compound	space group	functional	remark	formation energy from the elements [eV per atom]
Cu$_2$Sb$_3$	R$\bar{3}$c	DFT-LDA	-	0.17
Mo$_4$Cr	I4/m	HSE06 hybrid DFT	doubtful: it includes the strain energy of another functional's geometry	0.26